Computed values

Q: What does MACE-MPA-0 (machine-learned potential) give for Zn3In in Pmm2, no. 25?
A: The cell volume per atom is 19 Å³/atom.

Q: What does PET-OMAD-S (machine-learned potential) give for NbNiSi in F-43m (at 4.5 GPa) (remark: without LO-TO splitting)?
A: The highest Γ-point phonon frequency is 315 1/cm.

Q: What does SevenNet-l3i5 (machine-learned potential) give for NiPdCoFe in Pmmm, no. 47?
A: The K0 is 163 GPa.

Task: estimate the LAK result for Ni2Pd2GeSi in P-6m2, no. 187.
Answer: density of states within about 0.2 eV of the Fermi energy 0.487 states/eV per atom